Computed values

Im-3m Ta(110) on Cmc21 Mg2PN3(100); r2SCAN+rVV10 with HSE06 band edges (remark: this method failed a lab check: a barrier's change between two metals on one substrate); electron Schottky barrier 2.42 eV; hole Schottky barrier 2.73 eV
Ag on top of GaSb(001); r2SCAN with HSE06 band edges (remark: this method failed a lab check: a barrier's change between two contacts on one III–V crystal; this method failed a lab check: a barrier's change between two nitrides or other such compounds on Si or Ge); electron Schottky barrier 0.39 eV; hole Schottky barrier 0.14 eV [experiment: Ag on GaSb: Schottky barrier for electrons 0.45 eV (300 K, n-type; average where reported values spread)]
Sc3In on ZnO(10-10); r2SCAN with HSE06 band edges (remark: this method failed its lab check); electron Schottky barrier -0.30 eV; hole Schottky barrier 2.80 eV
I4/mmm WSi2(101) on Cm B4C(010); r2SCAN+rVV10 with HSE06 band edges (remark: this method failed a lab check: a barrier's change between two metals on one substrate); electron Schottky barrier 2.15 eV; hole Schottky barrier 1.64 eV
Dy on top of SiGe(001); r2SCAN with HSE06 band edges (remark: 4f levels left out); electron Schottky barrier 0.30 eV; hole Schottky barrier 0.74 eV
hexagonal CdS(10-10) with a monoclinic Nb2Se3(10-1) overlayer; r2SCAN+rVV10 with HSE06 band edges (remark: this method failed a lab check: a barrier's change between two metals on one substrate); electron Schottky barrier 0.76 eV; hole Schottky barrier 1.43 eV
Ca5Ag3 on Ge(111); r2SCAN with HSE06 band edges (remark: this method failed its lab check); electron Schottky barrier 0.38 eV; hole Schottky barrier 0.27 eV
Ni(111) bonded to Ta2O5(111); r2SCAN+rVV10 with HSE06 band edges; electron Schottky barrier 1.25 eV
Ti3Ga on top of O-terminated diamond(111); r2SCAN with HSE06 band edges (remark: this method failed its lab check); electron Schottky barrier 3.07 eV; hole Schottky barrier 2.22 eV
NbRh on top of AlN(10-10); r2SCAN with HSE06 band edges (remark: this method failed its lab check); electron Schottky barrier 2.65 eV; hole Schottky barrier 2.96 eV
NbPd3 on top of 4H-SiC(0001); r2SCAN with HSE06 band edges (remark: this method failed its lab check); electron Schottky barrier 1.82 eV; hole Schottky barrier 1.31 eV
B1 LuN(100) with a cubic TaC(100) overlayer; r2SCAN+rVV10 with HSE06 band edges (remark: this method failed a lab check: a barrier's change between two metals on one substrate); electron Schottky barrier -0.07 eV; hole Schottky barrier 1.14 eV